DFT results

At the r²SCAN level, Ge₂P₃Sc₆Se (C2/m) shows an absorptive part of the interband relative permittivity at 3 eV of 13 and an absorptive part of the interband relative permittivity at 5 eV of 8.0. According to r²SCAN, hexagonal BaVSe3 (P63/mmc) has an absorptive part of the interband relative permittivity at 0.5 eV of 24, an absorptive part of the interband relative permittivity at 0.75 eV of 9.5, an absorptive part of the interband relative permittivity at 1 eV of 10, an absorptive part of the interband relative permittivity at 1.25 eV of 4.2, an absorptive part of the interband relative permittivity at 1.5 eV of 2.6 and an absorptive part of the interband relative permittivity at 2 eV of 3.5. At the r²SCAN+rVV10 level, In₃Te (P6₃/mmc) shows an absorptive part of the interband relative permittivity at 0.5 eV of 60, an absorptive part of the interband relative permittivity at 0.75 eV of 47, an absorptive part of the interband relative permittivity at 1 eV of 39, an absorptive part of the interband relative permittivity at 1.25 eV of 41, an absorptive part of the interband relative permittivity at 1.5 eV of 45 and an absorptive part of the interband relative permittivity at 2 eV of 34. At the r²SCAN level, Cu₂Hf₂Pd₃ (C2/m) shows an absorptive part of the interband relative permittivity at 0.5 eV of 23, an absorptive part of the interband relative permittivity at 0.75 eV of 33, an absorptive part of the interband relative permittivity at 1 eV of 24, an absorptive part of the interband relative permittivity at 1.25 eV of 27, an absorptive part of the interband relative permittivity at 1.5 eV of 22 and an absorptive part of the interband relative permittivity at 2 eV of 19. At the r²SCAN level, AgScY₂ (Imm2) shows an absorptive part of the interband relative permittivity at 3 eV of 8.1 and an absorptive part of the interband relative permittivity at 5 eV of 4.4. According to r²SCAN, AsSc₂ (P6̄2m) has an absorptive part of the interband relative permittivity at 3 eV of 8.8 and an absorptive part of the interband relative permittivity at 5 eV of 11. According to r²SCAN+rVV10, BaPd₂Sb₂ (I4/mmm) has an absorptive part of the interband relative permittivity at 3 eV of 6.3 and an absorptive part of the interband relative permittivity at 5 eV of 7.0. At the r²SCAN level, AgIn₂La (Cmcm) shows an absorptive part of the interband relative permittivity at 3 eV of 13 and an absorptive part of the interband relative permittivity at 5 eV of 5.9. At the r²SCAN level, In₃La₂Mg₂ (Cmcm) shows an absorptive part of the interband relative permittivity at 0.5 eV of 30, an absorptive part of the interband relative permittivity at 0.75 eV of 25, an absorptive part of the interband relative permittivity at 1 eV of 28, an absorptive part of the interband relative permittivity at 1.25 eV of 29, an absorptive part of the interband relative permittivity at 1.5 eV of 26 and an absorptive part of the interband relative permittivity at 2 eV of 26. At the r²SCAN level, CoRuZr₂ (P4/mmm) shows an absorptive part of the interband relative permittivity at 3 eV of 21 and an absorptive part of the interband relative permittivity at 5 eV of 13. At the r²SCAN level, Ca₂HfPt₄Si₃ (P4̄m2) shows an absorptive part of the interband relative permittivity at 3 eV of 12 and an absorptive part of the interband relative permittivity at 5 eV of 8.2. According to r²SCAN, Mg₆NiRh₅ (Immm) has an absorptive part of the interband relative permittivity at 0.5 eV of 37, an absorptive part of the interband relative permittivity at 0.75 eV of 21, an absorptive part of the interband relative permittivity at 1 eV of 13, an absorptive part of the interband relative permittivity at 1.25 eV of 11, an absorptive part of the interband relative permittivity at 1.5 eV of 14 and an absorptive part of the interband relative permittivity at 2 eV of 14. At the r²SCAN level, Co₅P₂Pa (Immm) shows an absorptive part of the interband relative permittivity at 3 eV of 15 and an absorptive part of the interband relative permittivity at 5 eV of 7.7. According to r²SCAN, GeRu (Pm3̄m) has an absorptive part of the interband relative permittivity at 0.5 eV of 29, an absorptive part of the interband relative permittivity at 0.75 eV of 13, an absorptive part of the interband relative permittivity at 1 eV of 9.2, an absorptive part of the interband relative permittivity at 1.25 eV of 8.7, an absorptive part of the interband relative permittivity at 1.5 eV of 11 and an absorptive part of the interband relative permittivity at 2 eV of 15. At the r²SCAN level, Ca₃Mg₃Zn₈ (Immm) shows an absorptive part of the interband relative permittivity at 3 eV of 7.6 and an absorptive part of the interband relative permittivity at 5 eV of 3.6. According to r²SCAN, LiRu2Ga3 (Cmmm) has an absorptive part of the interband relative permittivity at 0.5 eV of 41, an absorptive part of the interband relative permittivity at 0.75 eV of 15, an absorptive part of the interband relative permittivity at 1 eV of 11, an absorptive part of the interband relative permittivity at 1.25 eV of 12, an absorptive part of the interband relative permittivity at 1.5 eV of 13 and an absorptive part of the interband relative permittivity at 2 eV of 17. At the r²SCAN level, AgY₂Zn₅ (Cmcm) shows an absorptive part of the interband relative permittivity at 0.5 eV of 98, an absorptive part of the interband relative permittivity at 0.75 eV of 78, an absorptive part of the interband relative permittivity at 1 eV of 53, an absorptive part of the interband relative permittivity at 1.25 eV of 37, an absorptive part of the interband relative permittivity at 1.5 eV of 21 and an absorptive part of the interband relative permittivity at 2 eV of 12. At the r²SCAN level, CHf₂Sn MAX phase (P6₃/mmc) shows an absorptive part of the interband relative permittivity at 3 eV of 16 and an absorptive part of the interband relative permittivity at 5 eV of 12. At the r²SCAN level, AuBaGa₂Ni (P4/nmm) shows an absorptive part of the interband relative permittivity at 0.5 eV of 50, an absorptive part of the interband relative permittivity at 0.75 eV of 46, an absorptive part of the interband relative permittivity at 1 eV of 36, an absorptive part of the interband relative permittivity at 1.25 eV of 27, an absorptive part of the interband relative permittivity at 1.5 eV of 27 and an absorptive part of the interband relative permittivity at 2 eV of 14. According to r²SCAN, Al₃LaPd (I4̄m2) has an absorptive part of the interband relative permittivity at 3 eV of 10 and an absorptive part of the interband relative permittivity at 5 eV of 9.0. According to r²SCAN, Hf2Cu3Ga (Fmmm) has an absorptive part of the interband relative permittivity at 3 eV of 10 and an absorptive part of the interband relative permittivity at 5 eV of 9.6. According to r²SCAN, IrMoNbZr (F4̄3m) has an absorptive part of the interband relative permittivity at 0.5 eV of 42, an absorptive part of the interband relative permittivity at 0.75 eV of 41, an absorptive part of the interband relative permittivity at 1 eV of 48, an absorptive part of the interband relative permittivity at 1.25 eV of 41, an absorptive part of the interband relative permittivity at 1.5 eV of 37 and an absorptive part of the interband relative permittivity at 2 eV of 33. At the r²SCAN level, BiIn₂Sn₄ (Cmmm) shows an absorptive part of the interband relative permittivity at 3 eV of 7.6 and an absorptive part of the interband relative permittivity at 5 eV of 2.2. At the r²SCAN level, Ga₂InMg (Pmmn) shows an absorptive part of the interband relative permittivity at 3 eV of 6.6 and an absorptive part of the interband relative permittivity at 5 eV of 1.3. According to r²SCAN, AgPd₅Si (P4/mmm) has an absorptive part of the interband relative permittivity at 0.5 eV of 39, an absorptive part of the interband relative permittivity at 0.75 eV of 42, an absorptive part of the interband relative permittivity at 1 eV of 33, an absorptive part of the interband relative permittivity at 1.25 eV of 26, an absorptive part of the interband relative permittivity at 1.5 eV of 24 and an absorptive part of the interband relative permittivity at 2 eV of 17. At the r²SCAN level, LaSc₄Zn₅ (P4/mmm) shows an absorptive part of the interband relative permittivity at 0.5 eV of 50, an absorptive part of the interband relative permittivity at 0.75 eV of 18, an absorptive part of the interband relative permittivity at 1 eV of 16, an absorptive part of the interband relative permittivity at 1.25 eV of 20, an absorptive part of the interband relative permittivity at 1.5 eV of 21 and an absorptive part of the interband relative permittivity at 2 eV of 18. According to r²SCAN+rVV10, InPt₂Te₃ (P3̄m1) has an absorptive part of the interband relative permittivity at 3 eV of 14 and an absorptive part of the interband relative permittivity at 5 eV of 6.5. According to r²SCAN, AuSn (Fddd) has an absorptive part of the interband relative permittivity at 0.5 eV of 110, an absorptive part of the interband relative permittivity at 0.75 eV of 57, an absorptive part of the interband relative permittivity at 1 eV of 39, an absorptive part of the interband relative permittivity at 1.25 eV of 29, an absorptive part of the interband relative permittivity at 1.5 eV of 23 and an absorptive part of the interband relative permittivity at 2 eV of 20. At the r²SCAN+rVV10 level, As₂CdEu₂ (Cmc2₁) shows an absorptive part of the interband relative permittivity at 3 eV of 12 and an absorptive part of the interband relative permittivity at 5 eV of 8.5. According to r²SCAN, Cu₇Mg₃Si₄ (C2/m) has an absorptive part of the interband relative permittivity at 3 eV of 14 and an absorptive part of the interband relative permittivity at 5 eV of 6.4. At the r²SCAN level, Al₂Ni₃PdTi₂ (P4̄m2) shows an absorptive part of the interband relative permittivity at 0.5 eV of 41, an absorptive part of the interband relative permittivity at 0.75 eV of 42, an absorptive part of the interband relative permittivity at 1 eV of 26, an absorptive part of the interband relative permittivity at 1.25 eV of 14, an absorptive part of the interband relative permittivity at 1.5 eV of 13 and an absorptive part of the interband relative permittivity at 2 eV of 16. At the r²SCAN level, L12 Tl₃Y shows an absorptive part of the interband relative permittivity at 0.5 eV of 112, an absorptive part of the interband relative permittivity at 0.75 eV of 46, an absorptive part of the interband relative permittivity at 1 eV of 40, an absorptive part of the interband relative permittivity at 1.25 eV of 34, an absorptive part of the interband relative permittivity at 1.5 eV of 26 and an absorptive part of the interband relative permittivity at 2 eV of 17.